crystal & space group & system & functional & result \\
\hline
Ge4 S6 Sn1 & F-43m, No. 216 & - & r2SCAN meta-GGA & cell volume per atom 30.6 Å^3/atom \\
N4 O1 Si3 Zn1 & C2/m, No. 12 & - & r2SCAN meta-GGA & K_0 160 GPa \\
Ag2 Pd1 Pt1 S4 & C2/m, No. 12 & - & HSE06 hybrid DFT & formation energy -0.32 eV per atom \\
Cu1 In4 K3 Se8 & P2_1, No. 4 & - & r²SCAN+rVV10 & ρ 4.73 g/cm^3; energy relative to competing phases 55 meV atom⁻¹; atomization energy per atom 3.35 eV per atom \\
Cs4 K1 Ni1 O4 & P2_1/c, No. 14 & - & r²SCAN+U, from the elastic constants & polycrystalline P-wave velocity V_P 2.63 km s⁻¹; v_t (polycrystal) 1.32 km s⁻¹; Debye temperature θ_D calculated from elastic constants 146 K \\
Fe2 Ni1 & Cmcm, No. 63 & start: PBEsol & G0W0 from PBEsol & τ_e at 2 eV (G₀W₀, PBEsol starting point) 2.3 fs; hot-electron inelastic scattering length at 2 eV by G0W0 starting from PBEsol 0.9 nm; G0W0/PBEsol hot-hole lifetime at 2 eV 2.9 fs; hot-hole inelastic scattering length at 2 eV by G0W0 starting from PBEsol 0.5 nm; hot-electron inelastic scattering length at 5 eV by G0W0 starting from PBEsol 1.2 nm; majority-to-minority electron IMFP ratio λ↑/λ↓ at 2 eV from G₀W₀ with a PBEsol starting point 31.3 \\
Ag3 Hf1 Pd2 & P4/nmm, No. 129 & - & r2SCAN meta-GGA & net magnetization 0.00 μB per atom \\
ordered Ta0.5Nb0.5S2 & R3m, No. 160 & - & r²SCAN, from the optical spectrum & plasma frequency ω_p of the free electrons 2.90 eV \\
BiSn4PTe4 & R3m & - & HSE06 hybrid DFT & calculated band gap 0.00 eV \\
Li2 Nb1 S4 V1 & Pmma, No. 51 & - & r²SCAN+rVV10 & site magnetic moment (max.) 1.13 μ_B; volume magnetization μ_0M 0.00 T; energy of the lowest non-ferromagnetic order relative to the ferromagnetic state -67 meV per magnetic atom \\
CdZn(CN2)2 & I212121 & - & HSE06 hybrid DFT & calculated band gap 4.13 eV \\
Ag1 Au1 Cu1 Te6 Y3 & P3, No. 143 & temperature: 900, bands: hse06, carriers: holes, doping: 19 & AMSET without the carriers' screening of phonons (r²SCAN's bands fitted to HSE06's, with spin-orbit coupling) & μ_p at 900 K from AMSET 21 cm²/(V s); AMSET hole mobility along the second-best axis at 900 K 20 cm²/(V s); fraction of hole scattering due to polar phonons in the pure crystal at 900 K 97 %; intrinsic hole–polar-phonon scattering rate at 900 K 176.4 per ps; AMSET-calculated mobility at 900 K for a hole concentration of 10¹⁹ cm⁻³ 20 cm²/(V s); AMSET electrical conductivity at 900 K for a hole concentration of 10¹⁹ cm⁻³ 32 S/cm \\